First-principles data

According to r²SCAN molecular dynamics, one impact of a neutral 5 eV F atom on amorphous SiO₂ (1.4 free OH nm⁻²) (incident along the normal, aimed at a point 0.1 Å from the highest Si atom, on a line that passes 1.28 Å from O at the top and 1.96 Å from H 0.1 Å above the top, slab at 0 K, depths below the host's highest atom, negative above it) (remark: one trajectory, not a mean; a learned potential made the glass) has a projectile depth position (t = 85 fs) of -0.60 angstrom, a projectile depth position (t = 125.5 fs) of -0.43 angstrom, a projectile depth position (t = 184.7 fs) of 0.10 angstrom, a projectile depth position (t = 263.8 fs) of 0.71 angstrom, a projectile depth position (t = 304.3 fs) of 0.84 angstrom and a projectile depth position (t = 385.3 fs) of 0.80 angstrom. At the r²SCAN molecular dynamics level, one impact of a neutral 35 eV Ar atom on reconstructed bare β-Si₃N₄(0001) (normal-incidence trajectory aimed 0.1 Å off the highest atom (N), 0.10 Å from N at the top and 1.47 Å from Si at depth 0.6 Å below the top, slab at 0 K, depths from the highest host atom, positive downward) (remark: the slab is thin for this impact; one trajectory, not a mean) shows a projectile depth position (t = 32.8 fs) of -0.18 angstrom, a projectile depth position (t = 47.2 fs) of 0.43 angstrom, a projectile depth position (t = 109.6 fs) of 0.61 angstrom, a projectile depth position (t = 154.6 fs) of -0.32 angstrom, a projectile depth position (t = 216 fs) of -1.94 angstrom and a projectile depth position (t = 254.7 fs) of -3.06 angstrom. According to r²SCAN molecular dynamics, one impact of a neutral 35 eV Ar atom on reconstructed variant of F-bearing amorphous Al₂O₃ (0° incidence, aimed 0.1 Å from the midpoint of the widest opening between the uppermost atoms, line of flight 0.39 Å from an Al atom lying 1.4 Å beneath the top and 1.55 Å from an O atom lying 0.9 Å beneath the top, T_slab = 0 K, depths below the topmost host atom (negative above)) (remark: one trajectory, not a mean; a learned potential made the glass) has a projectile depth position (t = 64.6 fs) of 0.02 angstrom, a projectile depth position (t = 107 fs) of -0.83 angstrom, a projectile depth position (t = 147.3 fs) of -1.79 angstrom, a projectile depth position (t = 168.3 fs) of -2.31 angstrom and a projectile depth position (t = 207.4 fs) of -3.33 angstrom.